DFT results

wurtzite CdSe(10-10) surface in P63mc, 7.5 Å slab | PBEsol | mean distance to the closest neighbouring atom 2.564 Å | separation of the film's two opposite outermost atomic planes 5.518 Å | smallest interatomic separation 2.523 Å
RuPt4(001) surface in Immm, 13.8 Å slab | PBEsol | mean distance to the closest neighbouring atom 2.669 Å | separation of the film's two opposite outermost atomic planes 12.13 Å | smallest interatomic separation 2.629 Å
Fe2CoPd(110) surface in P4/mmm, 7.6 Å slab | PBEsol | mean distance to the closest neighbouring atom 2.439 Å | separation of the film's two opposite outermost atomic planes 5.800 Å | smallest interatomic separation 2.361 Å
Hg3Zn2Se2Te3(11-20) surface in R3m, 8.9 Å slab | PBE | mean distance to the closest neighbouring atom 2.618 Å | separation of the film's two opposite outermost atomic planes 7.665 Å | smallest interatomic separation 2.419 Å
vacancy-ordered double perovskite Rb2SnBr6(111) surface, 12.3 Å slab | r2SCAN | mean distance to the closest neighbouring atom 2.856 Å | separation of the film's two opposite outermost atomic planes 9.234 Å | smallest interatomic separation 2.612 Å
delafossite AgInO2(11-20) surface in R-3m, 6.6 Å slab | PBEsol | mean distance to the closest neighbouring atom 2.058 Å | separation of the film's two opposite outermost atomic planes 5.019 Å | smallest interatomic separation 2.029 Å
HfSiO4(010) surface in Cmmm, 6.5 Å slab | PBEsol | mean distance to the closest neighbouring atom 1.826 Å | separation of the film's two opposite outermost atomic planes 5.860 Å | smallest interatomic separation 1.725 Å
chalcopyrite LiInSe2(110) surface, 8.4 Å slab | PBEsol | mean distance to the closest neighbouring atom 2.507 Å | separation of the film's two opposite outermost atomic planes 6.943 Å | smallest interatomic separation 2.450 Å
Cd2Zn3S4Se in R3m, (11-20) surface, 8.0 Å film | PBE | mean distance to the closest neighbouring atom 2.378 Å | separation of the film's two opposite outermost atomic planes 6.783 Å | smallest interatomic separation 2.270 Å
Nb(001) surface, 8.2 Å slab | PBEsol | mean distance to the closest neighbouring atom 2.734 Å | separation of the film's two opposite outermost atomic planes 6.140 Å | smallest interatomic separation 2.705 Å
GaAlP2(11-20) surface in P3m1, 7.8 Å slab | PBE | mean distance to the closest neighbouring atom 2.340 Å | separation of the film's two opposite outermost atomic planes 6.197 Å | smallest interatomic separation 2.311 Å
3R-MoSe2, two-dimensional (2D) nanosheet, 4 layers thick | PBE+D3(BJ) | mean distance to the closest neighbouring atom 2.529 Å | vertical distance between the top and bottom atoms 22.40 Å | average interlayer spacing 6.348 Å
AuO2(001) surface in I41/amd, 9.5 Å slab | PBEsol | mean distance to the closest neighbouring atom 2.065 Å | separation of the film's two opposite outermost atomic planes 8.148 Å | smallest interatomic separation 2.008 Å
HfMoN2(11-20) surface in P-6m2, 9.0 Å slab | PBE | mean distance to the closest neighbouring atom 2.113 Å | separation of the film's two opposite outermost atomic planes 7.612 Å | smallest interatomic separation 2.039 Å
P2S3 in P-1, two-dimensional (2D) nanosheet, 1-layer | PBE+D3(BJ) | mean distance to the closest neighbouring atom 2.136 Å | vertical distance between the top and bottom atoms 2.385 Å | unit-cell edge length a 5.583 Å | cell length b 8.566 Å
SnGeO4(010) surface in Cmmm, 13.3 Å slab | PBE | mean distance to the closest neighbouring atom 1.956 Å | separation of the film's two opposite outermost atomic planes 12.60 Å | smallest interatomic separation 1.870 Å